Simulation summary

| formula | symmetry | case | functional | wire-grid extinction ratio at 238 nm [dB] | wire-grid transmittance at 238 nm [%] |
|---|---|---|---|---|---|
| Cu4Co3RhO8 (copper cobalt rhodium oxide) | #166 | gap: HSE06, wavelength: 238, period: 96, width: 29, height: 144 | Meep, on r2SCAN+U with the gap of HSE06 | 45.2 | 36 |